In-Ga-Zn oxide (amorphous, 5:1:6 metal atomic ratio), In atom (bonded to 5 O; 3.44 Å from the defect) at an O vacancy holding two H (charge +2; as one H on metal and a hydroxyl; the missing O was bonded to 4 Zn; nearest metals Zn at 1.9 Å, Zn at 1.9 Å, Zn at 2.0 Å, Zn at 2.0 Å and Ga at 3.6 Å) / r2SCAN (remark: such values missed their lab check, which had only other elements; a learned potential made the glass; the sign means little, as η is near 1) / ¹¹⁵In nuclear quadrupole coupling constant (C_Q) -132 MHz / η (EFG) 1
a-InZnO (In:Zn = 2:1), In atom (bonded to 5 O at 2.07 to 2.28 Å), defect-free, quenched sample 6 / LAK on r2SCAN geometries (remark: such values missed their lab check, which had only other elements; a learned potential made the glass) / ¹¹⁵In nuclear quadrupole coupling constant (C_Q) -226 MHz
In-Ga-Zn oxide (amorphous, 2:1:2 metal atomic ratio), In atom (bonded to 5 O; 3.43 Å from the defect) at an O vacancy holding one H (charge +1; as H on metal; the missing O was bonded to 2 Ga and 1 Zn; nearest metals Ga at 1.7 Å, Zn at 2.1 Å, Ga at 2.8 Å, Zn at 2.9 Å and In at 3.4 Å) / HSE06 on r2SCAN geometries (remark: such values missed their lab check, which had only other elements; a learned potential made the glass; includes a lasting rearrangement of the glass) / ¹¹⁵In nuclear quadrupole coupling constant (C_Q) 111 MHz
amorphous In-Ga oxide (In:Ga = 3:1), In atom (with a share of the trapped electrons; neighbours O at 2.13, 2.17, 2.18 and 2.25 Å; nearest metal In at 3.07 Å; 1.74 Å from the defect) at an O vacancy (charge 0; the missing O was bonded to 4 In; nearest metals In at 1.7 Å, In at 2.2 Å, In at 2.4 Å, In at 2.8 Å and In at 3.3 Å) / r2SCAN (remark: such values missed their lab check, which had only other elements; a learned potential made the glass; it may ionize in a larger cell; the sign means little, as η is near 1) / ¹¹⁵In nuclear quadrupole coupling constant (C_Q) 190 MHz / η (EFG) 0.93
a-InGaO (In:Ga = 2:1), In atom (bonded to 6 O; 3.72 Å from the defect) at an O vacancy (charge +2; the missing O was bonded to 2 In and 1 Ga; nearest metals Ga at 1.9 Å, In at 2.5 Å, In at 2.8 Å, In at 3.2 Å and In at 3.6 Å) / LAK on r2SCAN geometries (remark: such values missed their lab check, which had only other elements; a learned potential made the glass; includes a lasting rearrangement of the glass) / ¹¹⁵In nuclear quadrupole coupling constant (C_Q) -152 MHz
In-Ga-Zn oxide (amorphous, 3:1:1 metal atomic ratio), In atom (bonded to 5 O at 2.06 to 2.23 Å), defect-free, quenched sample 8 / LAK on r2SCAN geometries (remark: such values missed their lab check, which had only other elements; a learned potential made the glass) / ¹¹⁵In nuclear quadrupole coupling constant (C_Q) 222 MHz
a-InZnO (In:Zn = 5:1), In atom (bonded to 6 O; 2.57 Å from the defect) at an O vacancy (charge +2; the missing O was bonded to 4 In; nearest metals In at 2.4 Å, In at 2.4 Å, In at 2.5 Å, In at 2.6 Å and Zn at 3.7 Å) / LAK on r2SCAN geometries (remark: such values missed their lab check, which had only other elements; a learned potential made the glass) / ¹¹⁵In nuclear quadrupole coupling constant (C_Q) -157 MHz